{"formula": "YScInN3 (11-20)", "sg": "P3m1", "case": "10.0 Å film", "xc": "PBE0", "calculated smallest direct gap [eV]": 2.600}